Simulation summary

crystal	symmetry	method	result	experimental value
Hf₈Si₇Se₉	P-4m2	r2SCAN+rVV10	density ρ 8.89 g/cc; ΔE vs. competing phases 78 meV atom⁻¹; cohesive energy of the solid 5.75 eV/atom; electronic density of states at the Fermi level N(EF) 0.26 per eV per atom	-
BiZn₃O₃F₅	P2₁/m	r2SCAN+rVV10	density ρ 6.35 g/cc; ΔE vs. competing phases 76 meV atom⁻¹; cohesive energy of the solid 3.74 eV/atom	-
Ce2Ta2C3	R-3m	DFT-r2SCAN	density ρ 10.44 g/cc; ΔE vs. competing phases 64 meV atom⁻¹; cohesive energy of the solid 7.18 eV/atom; electronic density of states at the Fermi level N(EF) 0.57 per eV per atom	-
SrTa₂N₂	R-3m	DFT-r2SCAN	density ρ 11.06 g/cc; ΔE vs. competing phases 116 meV atom⁻¹; cohesive energy of the solid 6.49 eV/atom; electronic density of states at the Fermi level N(EF) 0.20 per eV per atom	-
vanadium disulfide	I-4m2	DFT-r2SCAN	density ρ 3.49 g/cc; ΔE vs. competing phases 63 meV atom⁻¹; cohesive energy of the solid 4.51 eV/atom; electronic density of states at the Fermi level N(EF) 0.37 per eV per atom	-
L12 trititanium aluminide	-	DFT-r2SCAN	density ρ 4.27 g/cc; electronic density of states at the Fermi level N(EF) 0.949 per eV per atom	Ti3Al (P63/mmc): density = 4.2 g/cm³
AcSn₃	R-3m	DFT-r2SCAN	density ρ 8.11 g/cc; cohesive energy of the solid 3.83 eV/atom; electronic density of states at the Fermi level N(EF) 0.494 per eV per atom	-
V₂AlB₆	R3m	DFT-r2SCAN	density ρ 4.30 g/cc; ΔE vs. competing phases 82 meV atom⁻¹; cohesive energy of the solid 6.02 eV/atom; electronic density of states at the Fermi level N(EF) 0.47 per eV per atom	-
CsVO₂(SO₄)	Pbcm	DFT-r2SCAN	density ρ 3.52 g/cc; ΔE vs. competing phases -26 meV atom⁻¹; cohesive energy of the solid 4.92 eV/atom	-
W₃Re	Cmmm	DFT-r2SCAN	density ρ 19.60 g/cc; ΔE vs. competing phases 62 meV atom⁻¹; cohesive energy of the solid 7.80 eV/atom; electronic density of states at the Fermi level N(EF) 0.67 per eV per atom	-
Ba₂Pd₃PtTl₂In₂	Pm	DFT-r2SCAN	density ρ 9.36 g/cc; ΔE vs. competing phases 18 meV atom⁻¹; cohesive energy of the solid 3.72 eV/atom; electronic density of states at the Fermi level N(EF) 0.59 per eV per atom	-
Ti₄Sn₂C₃	R-3m	DFT-r2SCAN	density ρ 6.16 g/cc; cohesive energy of the solid 6.11 eV/atom; electronic density of states at the Fermi level N(EF) 0.19 per eV per atom	-